Simulation summary

Formula & System & Theory & Remark & Trap energy above the monoclinic HfO$_{2}$ valence band, +1/0 transition [eV] & Trap energy above the monoclinic HfO$_{2}$ valence band, 0/-1 transition [eV] \\
\hline
O vacancy with added F near the interface of monoclinic HfO$_{2}$(001) on amorphous SiO$_{2}$ & interface 1, 0.2 Å deep in the monoclinic HfO$_{2}$ & r²SCAN & one site in one model; a metastable level in HSE06; the defect moves or rebonds away from this site; includes a wider rearrangement of the stack; its depth differs with its charge; the same calculation in HSE06 missed its lab check & 3.58 & 3.67 \\